DFT results

Compound; Symmetry; Case; Method; Remark; Energy of substitution [eV]
tetragonal Au₄Cu₄Ge; I4/mmm, tetragonal; point defect In(Au), 1 in 12; optB88-vdW; doubtful: it includes the strain energy of another functional's geometry; 0.15
tetragonal FeCoPd₂P₂; P4̄m2, tetragonal; point defect Li(Pd), 1 in 8; PET-MAD-S 1.6 (machine-learned potential); -; -0.31
ZrPdAs; P63/mmc; Zn substituting for Pd, 1 in 12; r2SCAN meta-GGA; -; 1.44
monoclinic Hf₂Nb₂S₇Te; Cm, monoclinic; point defect As(S) (site 2 of 7), 1 in 14; vdW-DF2; doubtful: it includes the strain energy of another functional's geometry; 1.74
monoclinic Ga₇AlN₆P₂; Cm, monoclinic; point defect Si(P) (next to 1 Al and 3 Ga), 1 in 4; r2SCAN meta-GGA; doubtful; 2.21
trigonal Cd₆STe₅; P3m1, trigonal; point defect Al(Cd) (site 4 of 6), 1 in 18; DFT (PBEsol); -; 0.77
PtTe; R-3m; Se substituting for Pt, 1 in 14; mBEEF; doubtful: it includes the strain energy of another functional's geometry; 1.75
orthorhombic TiNbZnSn; Pmmm, orthorhombic; point defect Pb(Sn), 1 in 8; r2SCAN+SOC; doubtful: it includes the strain energy of another functional's geometry; 0.82